{"compound": "MgCd3O4", "space_group": "Pmn21", "method": "HSE06", "average volume per atom [Å^3/atom]": 15.1}